Simulation summary

Within PET-OMat-S (machine-learned potential), a (0001)-oriented hexagonal Ba3MnN3 surface in P63/m, No. 176 (13.6 Å slab) is found to have a surface energy σ of 0.3 J/m².
a (010)-oriented orthorhombic Ba2AuSe surface in Pmmn, No. 59 (13.1 Å slab) was studied in SOGGA, where its work function Φ equals 2.5 eV.
Within GGA-PBEsol, a (100)-oriented tetragonal ScGeO surface in P4/nmm, No. 129 (7.4 Å slab) is found to have a surface energy σ of 1.2 J/m².
Within MS0, a Co_Ta center in 211 MAX phase Ta2AlC (1-in-16 replacement) (remark: doubtful: it includes the strain energy of another functional's geometry) is found to have a substitution energy of 2.3 eV.